compound, system, method, remark, result
reaction ZrHCpCl2* + H* → ZrCpCl2* + H2* on Al-terminated D023-ZrAl3(110), -, RPBE//rev-vdW-DF2, a lower minimum lies just before the saddle, reaction barrier referenced to the separately adsorbed reactants 1.45 eV
surface step CH3OH* + Cl* → CH3O* + HCl* on the (100) face of rhodium, -, rev-vdW-DF2, "this method missed its lab check; freeing the products takes more than this barrier; the path's real top is probably higher; only an estimate, as no saddle converged; a reactant or product has no intact minimum", reaction barrier referenced to the separately adsorbed reactants 1.42 eV
"Al(CH3)3* + CuCl* → Al(CH3)3Cl* + Cu* over Al/Cu-terminated η2-CuAl(001), axes labelled so that b < c < a", -, r2SCAN+rVV10//rev-vdW-DF2, "the same calculation in rev-vdW-DF2 missed its lab check; only an estimate, as no saddle converged; further bonds break past the saddle", reaction barrier referenced to the separately adsorbed reactants 1.05 eV
reaction Si3H8* + Br* -> SiH3SiH2SiH2* + HBr* on silicon-terminated Mo3Si(110) precovered with 7.4 Br/nm², supercell area of 1.35 nm², optB88-vdW//rev-vdW-DF2, "the same calculation in rev-vdW-DF2 missed its lab check on clean surfaces' barriers; it may split as it lands; the barrier may be too high, as the path starts above the reactants' lowest state; the layer rearranges into a higher form than its reference, and a lower one may exist", reaction barrier referenced to the separately adsorbed reactants 2.37 eV
reaction MoCp(CO)2(NO)* + O* → Mo(CO)2(NO)* + cyclo[CH(O)CHCHCHCH]* on Mo(110) precovered with 4.6 O per nm², supercell area of 1.75 nm², r2SCAN+rVV10//rev-vdW-DF2, "the same calculation in rev-vdW-DF2 missed its lab check on clean surfaces' barriers; only an estimate, as no saddle converged; further bonds break past the saddle", reaction barrier referenced to the separately adsorbed reactants 4.79 eV
the reaction CH3OH* + O* → CH3O* + OH* on Ru(0001) precovered with 9.8 O per nm², 1.02 nm² cell, r2SCAN+rVV10//rev-vdW-DF2, the same calculation in rev-vdW-DF2 missed its lab check on clean surfaces' barriers, "reaction barrier referenced to the separately adsorbed reactants 0.39 eV; activation barrier for the back reaction starting from separately adsorbed products 0.13 eV; transition-state destabilisation relative to the clean surface, both energies referenced to the gas (positive = less stable) 0.35 eV"
cyclo[C(CH3)CCCHCH(O)](ads) + O(ads) → cyclo[C(CH2)CCCHCH(O)](ads) + OH(ads) on Ir(100), -, RPBE//rev-vdW-DF2, -, reaction barrier referenced to the separately adsorbed reactants 1.10 eV
the reaction H2* + Cl* → HCl* + H* on Al/Rh-terminated RhAl(110) precovered with 6.9 Cl per nm², 1.01 nm² cell, r2SCAN+rVV10//rev-vdW-DF2, the same calculation in rev-vdW-DF2 missed its lab check on clean surfaces' barriers, "reaction barrier referenced to the separately adsorbed reactants 1.01 eV; transition-state destabilisation relative to the clean surface, both energies referenced to the gas (positive = less stable) 0.42 eV"
the reaction NiCp2* + H* → Ni(Cp)* + CpH* on Ni/Si-terminated NiSi(111) precovered with 2.6 H per nm², 1.54 nm² cell, r2SCAN+rVV10//rev-vdW-DF2, "the same calculation in rev-vdW-DF2 missed its lab check on clean surfaces' barriers; the layer rearranges into a higher form than its reference, and a lower one may exist; the path may rise further; the barrier may be too low, as DFT didn't follow the whole path; only an estimate, as no saddle converged", reaction barrier referenced to the separately adsorbed reactants 1.04 eV
"W(110) surface reaction step WCl5(s) + AlH3(s) → AlH3Cl(s) + WCl4(s), with (s) denoting an adsorbed surface species", -, optB88-vdW//rev-vdW-DF2, "the same calculation in rev-vdW-DF2 missed its lab check; close to its periodic image, so may depend on the cell's size; only an estimate, as no saddle converged", reaction barrier referenced to the separately adsorbed reactants 0.10 eV
"surface reaction RuH(ads) + H(ads) → Ru(ads) + H2(ads) on RuAl(110), Al/Ru-terminated", -, rev-vdW-DF2, "this method missed its lab check; the path's real top is probably higher; only an estimate, as no saddle converged", reaction barrier referenced to the separately adsorbed reactants 0.93 eV
reaction CuCl* + H* → Cu* + HCl* on Al/Cu-terminated θ-CuAl2(101), -, rev-vdW-DF2, "this method missed its lab check; the saddle is only one stage's, and another may be higher; DFT didn't follow the whole path", reaction barrier referenced to the separately adsorbed reactants 1.56 eV
elementary step TiF4(ads) + SiI3(ads) → TiF3(ads) + SiFI3(ads) on Si-terminated C49 TiSi2(021) (a < c < b axis setting), -, optB88-vdW//rev-vdW-DF2, the same calculation in rev-vdW-DF2 missed its lab check; the surface itself rearranges; an adsorbate has partly split; further bonds break past the saddle, reaction barrier referenced to the separately adsorbed reactants 0.49 eV
"*MoO(OH) + *H → *MoO + *H2O on MoSi2(10-11) (hexagonal, Si-terminated)", -, optB88-vdW//rev-vdW-DF2, "the same calculation in rev-vdW-DF2 missed its lab check; the saddle is only one stage's, and another may be higher; the barrier may be far too high, as the path may not begin at the reactant's lowest pose; DFT didn't follow the whole path", reaction barrier referenced to the separately adsorbed reactants 2.07 eV
surface step HfBr* + H* → Hf* + HBr* on a HfN(100) surface terminated by both Hf and N, -, optB88-vdW//rev-vdW-DF2, "the same calculation in rev-vdW-DF2 missed its lab check; freeing the products takes more than this barrier; probably too high; only an estimate, as no saddle converged; a reactant or product has no intact minimum", reaction barrier referenced to the separately adsorbed reactants 3.31 eV
SiCl* + H* → HCl* + Si* on Co(0001), -, rev-vdW-DF2, "this method missed its lab check; the path's real top is probably higher; only an estimate, as no saddle converged", reaction barrier referenced to the separately adsorbed reactants 1.89 eV
surface reaction Ta(CH3)3Cl2* + Al* ⟶ Ta(CH3)3Cl* + AlCl* over Al-terminated Al3Ta(110) with 17.2 nm⁻² of preadsorbed Al, supercell area of 1.4 nm², r2SCAN+rVV10//rev-vdW-DF2, "the same calculation in rev-vdW-DF2 missed its lab check on clean surfaces' barriers; a lower path, on which other bonds change too, may exist", reaction barrier referenced to the separately adsorbed reactants 0.44 eV
the reaction CH2CHO* + O* → CH2CO* + OH* on Pt(111), -, r2SCAN+rVV10//rev-vdW-DF2, the same calculation in rev-vdW-DF2 missed its lab check, reaction barrier referenced to the separately adsorbed reactants 1.37 eV
reaction Si2H6* + Cl* → SiH3SiH2* + HCl* on Ru/Si-terminated CsCl-type RuSi(110) precovered with 7.2 Cl per nm², supercell area of 0.97 nm², rev-vdW-DF2, "this method missed its lab check on clean surfaces' barriers; the surface itself rearranges; the layer rearranges into a higher form than its reference, and a lower one may exist; the barrier may be far too high, as the path may not begin at the reactant's lowest pose", reaction barrier referenced to the separately adsorbed reactants 1.45 eV
surface reaction SiH4(ads) + F(ads) → SiH3(ads) + HF(ads) on Si/Ti-terminated Ti5Si3(0001), -, RPBE//rev-vdW-DF2, "the program warned about an electronic state; a lower path, on which other bonds change too, may exist; a much lower path may exist", reaction barrier referenced to the separately adsorbed reactants 2.77 eV
reaction Ti(N(CH3)2)3(Cp)* + H* → Ti(N(CH3)2)3* + CpH* on Si-terminated TiSi(210) (axes b < c < a), -, RPBE//rev-vdW-DF2, "the path may rise further; a lower path, on which other bonds change too, may exist; an H atom lies under the surface at this top, so a lower path may exist; only an estimate, as no saddle converged", reaction barrier referenced to the separately adsorbed reactants 0.80 eV
the reaction Al(CH3)2Cl2* + NiCl* → Al(CH3)Cl2* + Ni(CH3)Cl* on Al-terminated NiAl(100), -, rev-vdW-DF2, "this method missed its lab check; the saddle is only one stage's, and another may be higher; DFT didn't follow the whole path", reaction barrier referenced to the separately adsorbed reactants 0.36 eV
reaction ScCp2Cl* + H* → ScCp2* + HCl* on Al/Sc-terminated Al3Sc(111) precovered with 10.3 H per nm², supercell area of 2.03 nm², optB88-vdW//rev-vdW-DF2, the same calculation in rev-vdW-DF2 missed its lab check on clean surfaces' barriers; the saddle has no imaginary mode on a rigid slab, reaction barrier referenced to the separately adsorbed reactants 1.81 eV